Computed values

According to GGA-PBEsol, the (110) face of tetragonal HfZrO4 (hafnium zirconate) (#88) (3.6 Å thin film) has an ionization energy of 6.1 eV.

At the GGA-PBEsol level, the (110) surface of TiRuTe (F-43m) (8.6 Å film) shows an ionization energy of 4.1 eV.

According to PBE0@PBE, a sheet of orthorhombic Ge2NBr (#31) (1-layer slab) has an ionization energy of 6.1 eV.

At the HSE06@PBE level, the (10-10) face of 2H-carborundum (#186) (8.0-Å-thick slab passivated with hydrogen) shows an ionization energy of 5.6 eV.

According to GGA-PBE, the (11-20) surface of GaAlB2N4 (P3m1) (7.2 Å film) has an ionization energy of 5.1 eV.

When SiO2 (amorphous) is measured, the ionisation energy is 9.4 eV. According to HSE06@PBE, the (001) face of alpha-cristobalite silicon(IV) oxide (#92) (6.9 Å thin film) has an ionization energy of 9.3 eV.

At the HSE level, the (100) surface of Ga2AlSb3 (Imm2) (8.7 Å film) shows an ionization energy of 5.0 eV.

According to revPBE+D3(BJ), the (001) face of monoclinic GeSiO4 (#4) (21.1 Å thin film) has an ionization energy of 8.0 eV.

At the rev-vdW-DF2 level, a sheet of trigonal Hf3Se5S (#157) (2-layer) shows an ionization energy of 5.8 eV.

According to WC, the (11-20) face of rhombohedral CdZnSeTe (#160) (4.3 Å thin film) has an ionization energy of 5.6 eV.

According to HSE06@PBE, a sheet of YBiO2Cl2 has an ionization energy of 7.6 eV.

At the BLYP+D3(BJ) level, a (110) film of InP (indium monophosphide) (thickness ≈ 12 Å) shows an ionization energy of 4.7 eV.